Simulation summary

clean amorphous InGaZnO₄ surface, Ga atom (bonded to 3 Cl, and to 2 O of the surface) of intact adsorbed GaCl3, areal coverage of 0.86 per square nanometer by HSE06 ΔSCF on r2SCAN+rVV10 geometries (remark: its lab check passed, but had no case like this; one small patch, and a learned potential made the glass; partly dissociated, with a bond stretched by over 18%; its calibration, in a metal, may not carry over) => Ga 2p3/2 XPS binding energy referred to the vacuum level of the surface before adsorption and calibrated to a single measured peak 1124.18 eV